DFT results

monoclinic HfO2 (P21/c), Si on Hf's site next to W on Hf's site, charge 0, spin 1, about C1 symmetry, nucleus: W with 7 O at 2.03 to 2.36 Å, part of the defect and with the most spin; HSE06 (remark: transition-metal guests' couplings missed their lab check; the orbital term is left out, and may be large; the isotropic part lacks core polarization; in a test radical the isotropic part was over 25% off the all-electron value); ¹⁸³W anisotropic HFCC (A∥ − A$_{iso}$)/2: 12.7 MHz